Computed values

CoF₃ (C2/c); GW (G₀W₀@r²SCAN); computed smallest direct gap 2.76 eV; computed band gap with SOC 2.69 eV; quasiparticle residue at the top of the valence band 0.60; QP weight at the CBM 0.58